DFT results

[PBE] GaP (gallium phosphide): computed minimum direct band gap = 1.585 eV [observed: smallest direct gap 2.8 eV (zincblende, 0 K)]
[PBE] SrPbLa4O8 (Amm2, no. 38): computed minimum direct band gap = 3.253 eV
[HSE06@PBE] CuAu-I Al0.5Ga0.5As: computed minimum direct band gap = 1.577 eV
[PBE] GeSSe (I212121, no. 24): computed minimum direct band gap = 1.891 eV
[TPSS] orthorhombic strontium hydride, -2.4% isotropic strain within the (001) plane: computed minimum direct band gap = 4.142 eV
[GLLB-SC] Pb2HfTiO6 (I4mm, no. 107), -2% isotropic strain within the (100) plane: computed minimum direct band gap = 4.159 eV
[PBEsol0] La3Ti2N3O4 (I-4m2, no. 119): computed minimum direct band gap = 2.924 eV
[HSE06@PBE] SnS (tin monosulfide), nanosheet: computed minimum direct band gap = 2.091 eV
[HSEsol] SnGe2Se3 (Cm, no. 8), sheared by +3% between the [001] and [010] axes: computed minimum direct band gap = 0.439 eV
[GFN1-xTB (tight binding)] SiGe (Cm), at 0.5 GPa: computed minimum direct band gap = 0.659 eV
[r2SCAN] ordered Hf0.25Zr0.75O2 (Pmm2, no. 25), +1.6% isotropic strain within the (100) plane: computed minimum direct band gap = 4.733 eV
[HSE03] CaPbZrTiO6 (Pmm2, no. 25): computed minimum direct band gap = 4.391 eV